| compound | symmetry | functional | volume [Å³ per atom] |
|---|---|---|---|
| monoclinic ScNaS<sub>2</sub>O<sub>8</sub> | C2/m | r2SCAN meta-GGA | 12.9 |
| Ca2ZnO3 | P-3m1 | DFT (PBEsol) | 12.2 |